Computed values

compound; symmetry; case; functional; V/N [A^3/atom]
CoMg2Sn; P63/mmc, no. 194; (0001) biaxial strain, ε = +0.5%; GGA-PBEsol; 18.0